Simulation summary

Zr2O in P-31m was studied in DFT (r2SCAN), where its E<sub>form</sub> equals -1.99 eV per atom.
CuPd<sub>2</sub>WTe<sub>4</sub> in P-42m, tetragonal was studied in r2SCAN+rVV10, where its E<sub>form</sub> equals -0.15 eV per atom.
Within DFT (r2SCAN), Mn<sub>2</sub>FeGe in F-43m, cubic is found to have an E<sub>form</sub> of -0.05 eV per atom.
Within r2SCAN+rVV10, Mg<sub>2</sub>Al<sub>2</sub>Se<sub>5</sub> in R-3m, rhombohedral is found to have a K<sub>0</sub> of 40 GPa.
Within the study of doping limits (r2SCAN+rVV10, against HSE06's band edges), Na<sub>6</sub>SeS<sub>5</sub> in P31m, trigonal is found to have a p-type Fermi-level pinning energy above the valence-band maximum of -0.64 eV and an n-type doping limit below the conduction band minimum of 0.58 eV.
CuHgBeAlTe<sub>4</sub> in P222<sub>1</sub>, orthorhombic was studied in r2SCAN+rVV10, where its calculated direct band gap equals 1.13 eV.
Cu<sub>14</sub>Hg<sub>6</sub>CdIn<sub>13</sub>BS<sub>35</sub> in P1, triclinic was studied in r2SCANh, where its D<sub>calc</sub> equals 5.31 g/cm³ and its decomposition energy (negative if stable) equals 28 meV atom⁻¹.
Ag32Cu15Ge2O4(PO4)15 in P1 was studied in hybrid DFT (HSE06), where its bandgap calculated with spin–orbit coupling (SOC) equals 0.88 eV.
Hf5TaN6 in C2/m was studied in DFT (r2SCAN), where its total magnetic moment per atom equals 0.00 μB/atom.
Within r2SCAN+rVV10, Ra(NO<sub>3</sub>)<sub>2</sub> in P-1, triclinic is found to have an E<sub>form</sub> of -1.19 eV per atom.
TlSe-type In<sub>0.5</sub>Ga<sub>0.5</sub>Te (spin-restricted) was studied in DFT (r2SCAN), where its volume per atom equals 30.9 Å³ per atom.
trirutile MgTa<sub>2</sub>O<sub>6</sub> was studied in PBE0, where its E<sub>form</sub> equals -2.99 eV per atom.
Sc<sub>4</sub>CO<sub>3</sub> in Pm-3m, cubic was studied in DFT (r2SCAN), where its D<sub>calc</sub> equals 4.37 g/cm³, its decomposition energy (negative if stable) equals 28 meV atom⁻¹, its cohesive energy (E<sub>coh</sub>) equals 6.72 eV per atom and its DOS at the Fermi level equals 0.29 per eV per atom.
SiC in Pnnm was studied in DFT (r2SCAN), where its E<sub>form</sub> equals -0.25 eV per atom. As measured, SiC (phase not stated) has a formation enthalpy of -65.3 kJ/mol, or -0.338 eV/atom (298 K).
KTl<sub>3</sub>Cr<sub>2</sub>V<sub>2</sub>Cl<sub>10</sub>F<sub>2</sub> in P1, triclinic was studied in DFT (r2SCAN), where its E<sub>form</sub> equals -1.72 eV per atom.
NaSr4GdYAl(BO3)6 in P1 was studied in hybrid DFT (HSE06), where its calculated E<sub>gap</sub> equals 6.65 eV.